We ran PBEsol+DMFT on Pd2NiGa (P4/mmm) and found that its instantaneous d-shell moment (maximum over sites) is 1.050 Bohr magnetons.